Simulation summary

bare TiN(100) surface, adsorbed product of the step SiCl3* → SiCl2* + Cl* (earlier: Si2Cl6 dissociates at its bond to SiCl3; SiCl3 = trichlorosilyl), adsorption density 0.86 nm⁻²
functional: r2SCAN on r2SCAN+rVV10 geometries
remark: the program warned about the relaxation's electronic state; the product may have lower forms
work function with the adsorbate present: 4.65 eV

bare Co(0001) surface, intact adsorbed O3, adsorption density 1.19 nm⁻²
functional: r2SCAN on r2SCAN+rVV10 geometries
remark: at best metastable, as a reacted form is lower
work function with the adsorbate present: 5.49 eV

Ru(0001) slab with an ordered (2×2) overlayer of O adatoms in threefold hcp positions (¼ monolayer), intact adsorbed Hf(NEt2)4, adsorption density 0.57 nm⁻²
functional: r2SCAN on r2SCAN+rVV10 geometries
work function with the adsorbate present: 4.12 eV

bare W(110) surface, intact adsorbed TiCl4, adsorption density 0.88 nm⁻²
functional: r2SCAN on r2SCAN+rVV10 geometries
remark: at best metastable, as a reacted form is lower
work function with the adsorbate present: 4.60 eV

adsorbate-free cubic-phase TaN(100) with structural distortion, intact adsorbed SiMe3(OMe), adsorption density 0.65 nm⁻²
functional: r2SCAN on r2SCAN+rVV10 geometries
remark: the thin slab distorts; the surface is metastable, as it has a lower form; at best metastable, as a reacted form is lower
work function with the adsorbate present: 2.50 eV

bare Al(111) surface, reacted Mo(CO)6 (split into C6MoO5 (on Al) and O (on Al)), adsorption density 0.91 nm⁻²
functional: r2SCAN on r2SCAN+rVV10 geometries
remark: other products may be lower
work function with the adsorbate present: 5.04 eV

bare Ta(110), reacted hexafluorobutadiene (split into 4 × F (on Ta) and C4F2 (on Ta)), coverage 0.81 per nm²
functional: r2SCAN on r2SCAN+rVV10 geometries
remark: other products may be lower
work function with the adsorbate present: 5.00 eV

bare Ir(111), adsorbed product of the step MoCl4* → MoCl3* + Cl* (earlier: MoCl5 dissociates at its bond to Cl), coverage 0.98 per nm²
functional: r2SCAN on r2SCAN+rVV10 geometries
remark: the product may have lower forms
work function with the adsorbate present: 5.76 eV

bare Cu(111), intact adsorbed CH3Cl, coverage 1.14 per nm²
functional: r2SCAN on r2SCAN+rVV10 geometries
work function with the adsorbate present: 4.08 eV

bare Ti(0001), reacted Mo(CO)6 (split into C4MoO4 (on Ti), C (on Ti), O (on Ti) and CO (on Ti)), coverage 0.84 per nm²
functional: r2SCAN on r2SCAN+rVV10 geometries
remark: other products may be lower
work function with the adsorbate present: 4.61 eV

bare Ni(111), reacted Mo(CO)6 (split into C5MoO5 (on Ni) and CO (on Ni)), coverage 1.20 per nm²
functional: r2SCAN on r2SCAN+rVV10 geometries
remark: other products may be lower
work function with the adsorbate present: 5.57 eV

Mo(110) surface with a 1/2 ML (2×1) oxygen overlayer in threefold sites, reacted Hf(NEt2)4 (split into C12H30HfN3 (on O) and C4H10N (on Mo)), adsorption density 0.55 nm⁻²
functional: r2SCAN on r2SCAN+rVV10 geometries
remark: other products may be lower
work function with the adsorbate present: 3.92 eV